Computed values

## AgGa₈Pd₂ [C2/m]
r2SCAN meta-GGA results
closest Pd–Ga contact distance: 2.46 angstrom
Ga–Ga nearest-neighbor distance: 2.62 angstrom
closest Ag–Ga contact distance: 2.71 angstrom

## AcLaSb₄Th₂ [P2/m]
r2SCAN+rVV10 results
ε1 at 633 nm: 11
imaginary relative permittivity (2nk) at 633 nm: 6.3

## Ag₆Al₂Y [P4/mmm]
r2SCAN meta-GGA results
avg. Bader vol. (Y): 17.4 Å³
avg. Bader vol. (Ag): 20.1 Å³
avg. Bader vol. (Al): 14.0 Å³

## Cu₂GdZn₃ [P6/mmm]
r2SCAN meta-GGA results
ε2 at 0.5 eV excluding the intraband (Drude) term: 106
ε2 at 0.75 eV excluding the intraband (Drude) term: 57
ε2 at 1 eV excluding the intraband (Drude) term: 28
ε2 at 1.25 eV excluding the intraband (Drude) term: 19
ε2 at 1.5 eV excluding the intraband (Drude) term: 15
ε2 at 2 eV excluding the intraband (Drude) term: 12

## AlGeMn₄ [Pmc2₁]
r2SCAN meta-GGA results
modulus of the germanium nuclear quadrupole coupling e²Qq/h: 12.7 MHz
Ge NQR frequency ν_NQR (highest line): 2.10 MHz

## F₆HgIrRb [P312]
r2SCAN meta-GGA results
ab-plane hole mass: 28 m₀

## Ba5PtAg [P21/m]
r2SCAN meta-GGA results
density of states at the Fermi level with spin-orbit coupling: 0.90 per eV per atom

## B₆Ba₇GeO₁₈ [R3̄]
r2SCAN+SOC results
spin splitting of the valence band: 0.00 meV
valence-band spin-splitting coefficient α: 0.00 eV Å
conduction-band spin splitting: 0.00 meV
conduction-band spin-splitting constant α: 0.00 eV Å

## Ag₂BaZn₅ [Immm]
r2SCAN meta-GGA results
ΔEf: -0.10 eV per atom

## In₃Pt₇ [C2/m]
r2SCAN meta-GGA results
ε2 at 3 eV excluding the intraband (Drude) term: 12
ε2 at 5 eV excluding the intraband (Drude) term: 6.8

## In₄K [I4/mmm]
r2SCAN meta-GGA results
ε2 at 0.5 eV excluding the intraband (Drude) term: 46
ε2 at 0.75 eV excluding the intraband (Drude) term: 19
ε2 at 1 eV excluding the intraband (Drude) term: 9.9
ε2 at 1.25 eV excluding the intraband (Drude) term: 30
ε2 at 1.5 eV excluding the intraband (Drude) term: 19
ε2 at 2 eV excluding the intraband (Drude) term: 25

## CaRhSr₃ [Ima2]
r2SCAN meta-GGA results
Sr 4d partial density of states at the Fermi level per eV per Sr atom: 0.55
Ca 3d partial density of states at the Fermi level per eV per Ca atom: 0.34
Rh 4d partial density of states at the Fermi level per eV per Rh atom: 0.19

## F₆Fr₂Mn [Fm3̄m]
r2SCAN+U results
zz component of the Fr electric-field-gradient tensor in its principal axis system: 0.00 ×10²¹ V/m²
zz component of the Mn electric-field-gradient tensor in its principal axis system: 0.00 ×10²¹ V/m²
zz component of the F electric-field-gradient tensor in its principal axis system: 13.0 ×10²¹ V/m²
EFG asymmetry parameter η at the F site: 0.00

## Sc2MgZr2 [P-3m1]
r2SCAN meta-GGA results
ε2 at 0.5 eV excluding the intraband (Drude) term: 88
ε2 at 0.75 eV excluding the intraband (Drude) term: 53
ε2 at 1 eV excluding the intraband (Drude) term: 46
ε2 at 1.25 eV excluding the intraband (Drude) term: 36
ε2 at 1.5 eV excluding the intraband (Drude) term: 25
ε2 at 2 eV excluding the intraband (Drude) term: 20

## Br₅Cs₃Pd [P4/mbm]
r2SCAN+rVV10 results
V/N: 38.5 Å3/atom

## Y3SeS2 [Immm]
r2SCAN meta-GGA results
shear elastic modulus: 44.9 GPa
E: 116 GPa
Poisson's ratio: 0.29
crystal density: 5.15 g/cc
bulk modulus: 93.8 GPa
universal anisotropy: 2.8